DFT results

When Ga₂SnTe₄ [C2/m] (constrained to the Ga₂GeTe₄ lattice) is calculated with GGA-PBEsol (remark: without LO-TO splitting), the top optical phonon is 196 cm⁻¹.
We ran MACE-MPA-0 (machine-learned potential) on In₃Al₂P₃As₂ [Imm2] (constrained to the In₃Ga₂P₃As₂ lattice) (remark: without LO-TO splitting) and found that its top optical phonon is 386 cm⁻¹.
We ran r²SCAN on VInO₃ [R-3] (remark: without LO-TO splitting) and found that its top optical phonon is 636 cm⁻¹.
We ran r²SCAN on Cs4Na2Li2TeSe3 [Fmm2] (at 3 GPa) (remark: without LO-TO splitting) and found that its top optical phonon is 322 cm⁻¹.
We ran GGA-PBEsol on CuAgSi₂N₂O₂ [Pm] (remark: without LO-TO splitting) and found that its top optical phonon is 1133 cm⁻¹.
When CoB [Pnma] (+3% biaxial strain in the (010) plane, other dimensions held) is calculated with GGA-PBEsol (remark: without LO-TO splitting), the top optical phonon is 702 cm⁻¹.
When MgCdInBi [Pmmm] (-2.4% uniaxial strain along [001]) is calculated with GGA-PBEsol (remark: without LO-TO splitting), the top optical phonon is 172 cm⁻¹.
When TaZrCrMo₃ [R3m] is calculated with GGA-PBEsol (remark: without LO-TO splitting), the top optical phonon is 365 cm⁻¹.
We ran GGA-PBEsol on In2Al2P3As [R3m] (+2% uniaxial strain along [0001]) (remark: without LO-TO splitting) and found that its top optical phonon is 424 cm⁻¹.
When ZrSi2-type HfGe₂ (-1.5% isotropic strain within the (010) plane) is calculated with r²SCAN (remark: without LO-TO splitting), the top optical phonon is 253 cm⁻¹.
We ran GGA-PBEsol on Au₄PdSn₃ [Pmm2] (remark: without LO-TO splitting) and found that its top optical phonon is 177 cm⁻¹.
When Ca4TeSI2 [P2/m] (on the lattice of Ba4TeSI2) is calculated with r²SCAN (remark: without LO-TO splitting), the top optical phonon is 192 cm⁻¹.
When Mg₃Sc₂Ru [P4/mmm] is calculated with HSE (remark: without LO-TO splitting), the top optical phonon is 305 cm⁻¹.
When Pb2SnGeP4 [I-4] (on the lattice of Cd2SnGeP4) is calculated with GGA-PBEsol (remark: without LO-TO splitting), the top optical phonon is 412 cm⁻¹.
When Hf₅S₃Se₅Te₂ [P3m1] is calculated with rVV10 (remark: without LO-TO splitting), the top optical phonon is 296 cm⁻¹.
We ran GGA-PBEsol on In₄AlP₄Sb [Imm2] (+0.75% axial strain in the [010] direction) (remark: without LO-TO splitting) and found that its top optical phonon is 382 cm⁻¹.
When BeCdSeTe [Pmm2] (+1% isotropic strain within the (100) plane) is calculated with HISS (remark: without LO-TO splitting), the top optical phonon is 471 cm⁻¹.
When Ti₂WSi₆ [C222] is calculated with r²SCAN (remark: without LO-TO splitting), the top optical phonon is 422 cm⁻¹.
When InGa2Sb3 [I-4m2] is calculated with PET-OMAD-S (machine-learned potential) (remark: without LO-TO splitting), the top optical phonon is 206 cm⁻¹.
We ran PET-OMAD-S (machine-learned potential) on Ti₂GaGe₃ [Amm2] (+1.6% isotropic strain within the (001) plane) (remark: without LO-TO splitting) and found that its top optical phonon is 268 cm⁻¹.
When ZrTiRu [I4mm] is calculated with GGA-PBEsol (remark: without LO-TO splitting), the top optical phonon is 295 cm⁻¹.
When Ga5P3Sb2 [I-4m2] is calculated with BEEF-vdW (remark: without LO-TO splitting), the top optical phonon is 336 cm⁻¹.
We ran HSE on MgLa2Y [P4mm] (remark: without LO-TO splitting) and found that its top optical phonon is 213 cm⁻¹.
When Rb2LaBiS4 [P2/m] (at 4 GPa) is calculated with r²SCAN (remark: without LO-TO splitting), the top optical phonon is 277 cm⁻¹.